Calculated properties

compound  symmetry  method  remark  energy of mixing from ZnSe and CdSe in the P6222 structure [meV/atom]
CdSe$_3$Zn$_2$  I2$_1$2$_1$2$_1$  LDA  doubtful: it includes the strain energy of another functional's geometry  13.17